β-manganese pyrovanadate in C2/m
functional: r²SCAN
density: 3.94 g/cm³
cohesive energy: 5.67 eV/atom
lab value: density = 3.8 g/cm³ (thortveitite type, X-ray)